When Ga4SeS3 in Pm is calculated with SevenNet-l3i5 (machine-learned potential), the lowest optical phonon at the zone centre (negative if imaginary) is 49.69 cm⁻¹.